bare W(110), reaction LaCp3 → C15H14La* + H* (by C-H scission; LaCp3 = tris(cyclopentadienyl)lanthanum) at a full inhibitor layer of butanethiol (bound by BuSH → C4H9S* + ½ H2; 6.1 per nm²), less one molecule per cell,, 1.48 nm² cell by rev-vdW-DF2//r²SCAN+rVV10 (remark: not checked against measurements; the inhibitors move aside, over an unknown barrier; the reference layer relaxed to a lower form; the top may be a constrained point on the way into the layer) -> E$_{TS}$ − E(separated reactants) 3.61 eV, ΔE$_{TS}$ = E$_{TS}$(with inhibitor) − E$_{TS}$(without inhibitor), best site on each surface 6.56 eV
Cu(111) (clean surface), tricarbonyl(1,3-cyclohexadiene)ruthenium adsorbed on a full inhibitor layer of pyridine (bound by pyridine → C5H4N* + ½ H2; 4.7 per nm²), less one molecule per cell,, supercell area of 1.48 nm² by optB88-vdW//r²SCAN+rVV10 (remark: not checked against measurements) -> molecular E$_{ads}$, negative for exothermic adsorption -0.85 eV
Ru(0001) (clean surface), reaction HfCl4 → HfCl3* + Cl* at a full inhibitor layer of octylphosphonic acid (bound by OctPO3H2 → PC8H18O3* + ½ H2; 5.7 per nm²), 1.57 nm² supercell, gas pressure 10 Pa by transition-state theory on rev-vdW-DF2//r²SCAN+rVV10 (remark: not checked against measurements; from a constrained structure, not a true saddle; includes a rearrangement of the surface; the final products' energy is unknown; with estimated vibrations) -> log10 of the site-normalized net reaction rate in s⁻¹ at 150 °C, with competing channels neglected -41.5, log10 of the site-normalized net reaction rate in s⁻¹ at 250 °C, with competing channels neglected -33.7, log10 of the site-normalized net reaction rate in s⁻¹ at 350 °C, with competing channels neglected -28.4
monoclinic ZrO$_2$($\bar{1}$11), hydroxylated (4.5 bridging OH per nm²), (2,4-dimethylpentadienyl)(ethylcyclopentadienyl)ruthenium adsorbed, supercell area of 1.33 nm² by r²SCAN+rVV10 -> minimum interatomic distance between C of the adsorbed molecule and Zr of the substrate surface 2.88 angstrom, net charge of the adsorbed molecule by Bader charge analysis 0.01 e
model native oxide of W: a-WO$_3$, 4.1 OH nm⁻², tetrakis(dimethylamido)hafnium adsorbed on a full inhibitor layer of butylphosphonic acid (bound by BuPO3H2 + OH* → PC4H10O3* + H2O; 1.4 per nm²), supercell area of 1.46 nm² by HSE06-D3(BJ)//r²SCAN+rVV10 (remark: not checked against measurements; one patch of a glass that a learned potential made) -> molecular E$_{ads}$, negative for exothermic adsorption -1.15 eV
amorphous HfO$_2$ with 6.7×10¹⁴ OH/cm², reaction O-H* + Ge2H6 → O-GeH3* + GeH4, supercell area of 1.19 nm² by HSE06-D3(BJ)//r²SCAN+rVV10 (remark: not checked against measurements; one patch of a glass that a learned potential made) -> reaction energy from the separated reactants to the adsorbed products -0.56 eV, energy of the separated products relative to the separated reactants 0.00 eV, by-product desorption energy 0.56 eV
amorphous SiO2 with 4.1 OH per nm², reaction O-[C3H9Si]* + Ru(EtCp)(NC4H4) → O-Ru(NC4H4)* + [C3H9Si]EtCp (Ru(EtCp)(NC4H4) = (ethylcyclopentadienyl)(pyrrolyl)ruthenium) at a full inhibitor layer of (dimethylamino)trimethylsilane (bound by SiMe3(NMe2) + H* → SiC3H9* + C2H7N; 2.8 per nm²), 1.45 nm² cell by rev-vdW-DF2//r²SCAN+rVV10 (remark: not checked against measurements; from a constrained structure, not a true saddle; one patch of a glass that a learned potential made; the slab has a lower form) -> E$_{TS}$ − E(separated reactants) 4.00 eV, reaction barrier from the adsorbed state 4.54 eV
amorphous Al$_2$O$_3$ with 7.2×10¹⁴ OH/cm², reaction O-H* + MoCl5 → O-MoCl4* + HCl at a full inhibitor layer of trimethoxy(phenyl)silane (bound by SiPh(OMe)3 + H* → SiC8H11O2* + CH4O; 1.8 per nm²), less one molecule per cell,, supercell area of 1.11 nm² by rev-vdW-DF2//r²SCAN+rVV10 (remark: not checked against measurements; one patch of a glass that a learned potential made; the slab has a lower form) -> E$_{TS}$ − E(separated reactants) -0.80 eV, reaction barrier from the adsorbed state 0.65 eV, ΔE$_{TS}$ = E$_{TS}$(with inhibitor) − E$_{TS}$(without inhibitor), best site on each surface 0.21 eV, reaction energy from the separated reactants to the adsorbed products -1.60 eV, energy of the separated products relative to the separated reactants -1.30 eV
clean TiN(100) surface, reaction [C8H17S]* + Mo(CO)6 → [C8H17S]Mo(CO)5* + CO at a full inhibitor layer of 1-octanethiol (bound by OctSH → C8H17S* + ½ H2; 5.6 per nm²), less one molecule per cell,, 1.78 nm² supercell, gas pressure 10 Pa by transition-state theory on r²SCAN+rVV10 (remark: not checked against measurements; from a constrained structure, not a true saddle; the reference layer relaxed to a lower form; with estimated vibrations) -> log10 of the reaction probability at 250 °C -31.9
bare cubic TaN(100), distorted versus amorphous SiO2 with 4.1 OH per nm², initial uptake of dicarbonyl(cyclopentadienyl)(ethyl)ruthenium with no inhibitor, precursor partial pressure 10 Pa by transition-state theory on optB88-vdW//r²SCAN+rVV10 (no better than guessing on published processes) (remark: r2SCAN+rVV10 missed its lab check on sticking probabilities; first steps on ideal surfaces, not a film's selectivity; one patch of a glass that a learned potential made; the slab has a lower form; this approach missed its lab check on selectivity; uptake on SiO2 is rough; uptake on TaN(100) may be too high) -> log10(rate on TaN(100) / rate on SiO$_2$) at 150 °C 3.1, log10(rate on TaN(100) / rate on SiO$_2$) at 250 °C 3.5, log10(rate on TaN(100) / rate on SiO$_2$) at 350 °C 3.8
Co(0001) (clean surface), reaction CoCp2 → C10H9Co* + H* (by C-H scission; CoCp2 = bis(cyclopentadienyl)cobalt) at a full inhibitor layer of acetic acid (bound by AcOH → C2H3O2* + ½ H2; 6.8 per nm²), less one molecule per cell,, 1.47 nm² supercell, gas pressure 10 Pa by transition-state theory on rev-vdW-DF2//r²SCAN+rVV10 (remark: not checked against measurements; the inhibitors move aside, over an unknown barrier; with estimated vibrations) -> log10(k$_{rev}$/s⁻¹) at 250 °C 8.8, log10 of the reaction probability at 250 °C -9.2
Si(100)-(2×1):NH$_2$,H (one pair per dimer, NH$_2$ confined to one side of the dimer row), reaction [C4H9S]* + Ru(EtCp)2 → EtCp* + [C4H9S]Ru(EtCp) (Ru(EtCp)2 = bis(ethylcyclopentadienyl)ruthenium) at a full inhibitor layer of butanethiol (bound by BuSH + NH2* → C4H9S* + NH3; 3.4 per nm²), 1.18 nm² supercell, gas pressure 10 Pa by transition-state theory on r²SCAN+rVV10 (remark: not checked against measurements; from a constrained structure, not a true saddle; with estimated vibrations) -> log10 of the prefactor of the reaction from the adsorbed state in s⁻¹ at 250 °C 11.1, log10 of the surface reaction rate constant relative to the adsorbed state, k in s⁻¹, T = 250 °C -38.5